DFT results

[PBE] AgAuSn₈ intermetallic [C222, No. 21]: volume = 26.9 Å³/atom
[PBEsol] sodium oxide Na₂O [Fm3̄m, No. 225], biaxially strained by +1.6% in the (110) plane (remark: without LO-TO splitting): highest zone-center phonon = 282 cm-1
[rSCAN] SnGeSSe [R3m, No. 160] (remark: doubtful: it includes the strain energy of another functional's geometry): formation energy = -0.29 eV/atom
[PBEsol] hafnium zirconium titanium nitride HfZrTi₂N₄ [Pmmm, No. 47], biaxially strained by +2.4% in the (100) plane: longest distance from Hf to its first shell of neighbours = 2.244 Å, strain normal to the (100) plane = -1.423 %
[PBEsol] orthorhombic perovskite BaZrS₃, +3% (010) biaxial strain, out-of-plane dimension fixed (remark: doubtful): hole mass (harmonic mean over directions) = 0.371 m_e, energy relative to the unstrained cell = 22.44 meV/atom
[PBE] ZrSiC₂ [P6₃mc, No. 186]: volume = 13.4 Å³/atom
[MACE-MPA-0 (machine-learned potential)] ordered Sc₀.₆Ga₀.₄N [R3̄m, No. 166]: formation energy = -1.16 eV/atom
[PBEsol] titanium molybdenum aluminum carbide TiMoAlC [P6̄m2, No. 187]: volume = 13.2 Å³/atom
[optB88-vdW] TaAsI [R3m], at 1 GPa (remark: doubtful: the average over energy may be far from the value at the Fermi level itself, and can even change the other way): density of states within about 0.2 eV of the Fermi level = 0.619 states/eV per atom
[PBE0] ordered MoS₀.₂₅Se₁.₇₅ [Pm, No. 6], biaxially strained by +3% in the (001) plane: calculated smallest direct gap = 2.099 eV
[PBE] titanium tin fluoride TiSnF₈, two-dimensional (2D) nanosheet: lattice constant a = 5.722 Å, mean distance to the nearest neighbour = 1.887 Å, height between the outermost atoms = 3.795 Å, shortest distance from F to its first shell of neighbours = 1.782 Å, longest distance from F to its first shell of neighbours = 2.087 Å
[PBE] ordered InAs₀.₅Sb₀.₅ [Cm, No. 8]: volume = 33.0 Å³/atom
[PET-OMAD-S (machine-learned potential)] Ag₂Cu₃InSn₂ intermetallic [Pm, No. 6], at p = 3 GPa: volume = 16.9 Å³/atom
[WC] rock-salt CaS [Fm-3m], -1.5% biaxial strain in the (001) plane: calculated smallest direct gap = 2.996 eV [experiment: unstrained CaS (NaCl structure, Fm-3m): smallest direct gap = 5.34 eV (2 K, at X)]
[MACE-MPA-0 (machine-learned potential)] Ag₅CuSn₂ intermetallic [Pmm2, No. 25], +2.25% [010]/[100] shear strain: energy relative to the unstrained cell = 0.502 meV/atom, shear stress = 0.383 GPa
[PBEsol] GeSe, two-dimensional (2D) nanosheet: ionization potential = 4.30 eV